thermal-mode ALD Ir on Ir(111) (precursor: IrH(PF3)4, co-reactant: (CH3)3CNH2), doses: 10 Pa for 2 s then 100 Pa for 10 s, with 5 s purges by a mean-field microkinetic model on optB88-vdW//rev-vdW-DF2 (worse than guessing on published processes) (remark: this model missed its lab check; no growth of Ir, with solid C favoured; that may be false, as this functional puts deposition too far uphill) -> net Ir loading per cycle at T = 100 °C 0.00 atoms/nm², net Ir loading per cycle at T = 200 °C 0.00 atoms/nm², net Ir loading per cycle at T = 300 °C 0.00 atoms/nm², net Ir loading per cycle at T = 400 °C 0.00 atoms/nm²